Calculated properties

binary-encounter-Bethe (BEB) theory on G0W0 levels//ωB97X-D3(BJ) run on gaseous Pd(acac), name: (acetylacetonato)palladium (remark: not checked against measurements) finished: ⟨σ_ion v⟩ for Maxwellian electrons at kT_e = 2 eV = 9.4e-16 m³/s, ⟨σ_ion v⟩ for Maxwellian electrons at kT_e = 3 eV = 6.3e-15 m³/s, ⟨σ_ion v⟩ for Maxwellian electrons at kT_e = 5 eV = 3.5e-14 m³/s, ⟨σ_ion v⟩ for Maxwellian electrons at kT_e = 10 eV = 1.7e-13 m³/s
binary-encounter-Bethe (BEB) theory on G0W0 levels//ωB97X-D3(BJ) run on gaseous Ge(NH2), name: amidogermanium (remark: not checked against measurements) finished: ⟨σ_ion v⟩ for Maxwellian electrons at kT_e = 2 eV = 9.5e-16 m³/s, ⟨σ_ion v⟩ for Maxwellian electrons at kT_e = 3 eV = 4.5e-15 m³/s, ⟨σ_ion v⟩ for Maxwellian electrons at kT_e = 5 eV = 1.9e-14 m³/s, ⟨σ_ion v⟩ for Maxwellian electrons at kT_e = 10 eV = 6.9e-14 m³/s
binary-encounter-Bethe (BEB) theory on G0W0 levels//ωB97X-D3(BJ) run on gaseous ReI5, name: rhenium pentaiodide (remark: not checked against measurements) finished: ⟨σ_ion v⟩ for Maxwellian electrons at kT_e = 2 eV = 2.5e-15 m³/s, ⟨σ_ion v⟩ for Maxwellian electrons at kT_e = 3 eV = 1.6e-14 m³/s, ⟨σ_ion v⟩ for Maxwellian electrons at kT_e = 5 eV = 8.2e-14 m³/s, ⟨σ_ion v⟩ for Maxwellian electrons at kT_e = 10 eV = 3.3e-13 m³/s
binary-encounter-Bethe (BEB) theory on G0W0 levels//ωB97X-D3(BJ) run on gaseous MoCl2(OH), name: dichloro(hydroxo)molybdenum (remark: not checked against measurements) finished: ⟨σ_ion v⟩ for Maxwellian electrons at kT_e = 2 eV = 3.9e-16 m³/s, ⟨σ_ion v⟩ for Maxwellian electrons at kT_e = 3 eV = 3.2e-15 m³/s, ⟨σ_ion v⟩ for Maxwellian electrons at kT_e = 5 eV = 2e-14 m³/s, ⟨σ_ion v⟩ for Maxwellian electrons at kT_e = 10 eV = 1e-13 m³/s